[r²SCAN] Ni3In2Sb2 (C2/m, #12), +3% biaxial strain in the (001) plane, other dimensions held: average nearest-neighbor distance = 2.602 Å, shortest Ni–neighbor distance in the first coordination shell = 2.548 Å, longest center-to-vertex distance in the Ni coordination polyhedron = 3.024 Å
[PBEsol] Y2Sc4InN7 (I4mm, #107), +0.75% shear strain between [100] and [001]: average nearest-neighbor distance = 2.220 Å, shortest Sc–neighbor distance in the first coordination shell = 2.138 Å, longest center-to-vertex distance in the Sc coordination polyhedron = 2.447 Å
[PBE] TiMo2N3 (P-3m1, #164), +2.25% shear strain between [0001] and [11-20]: average nearest-neighbor distance = 2.135 Å, shortest Mo–neighbor distance in the first coordination shell = 2.156 Å, longest center-to-vertex distance in the Mo coordination polyhedron = 2.209 Å
[PBEsol] MgZn3S4 (P3m1, #156), +3% biaxial strain in the (0001) plane, other dimensions held: average nearest-neighbor distance = 2.369 Å, shortest S–neighbor distance in the first coordination shell = 2.348 Å, longest center-to-vertex distance in the S coordination polyhedron = 2.492 Å
[PBEsol] Cu3Ga (Pm-3m, #221), on the lattice of Ni3Ga: average nearest-neighbor distance = 2.496 Å, ⟨d_NN⟩ (Cu site, 12-fold coordination) = 2.496 Å
[PBEsol] Rb2MgF4 (I4/mmm, #139), on the lattice of K2MgF4: average nearest-neighbor distance = 2.156 Å, ⟨d_NN⟩ (Rb site, 9-fold coordination) = 2.778 Å
[PBEsol] ThOSe (P4/nmm, #129), on the lattice of ThOTe: average nearest-neighbor distance = 2.682 Å, ⟨d_NN⟩ (Se site, 13-fold coordination) = 3.409 Å
[PBE] CrFeGa2 (P4/mmm, #123), +2.4% uniaxial strain along [110], other dimensions held: average nearest-neighbor distance = 2.553 Å, shortest Cr–neighbor distance in the first coordination shell = 2.672 Å, longest center-to-vertex distance in the Cr coordination polyhedron = 3.016 Å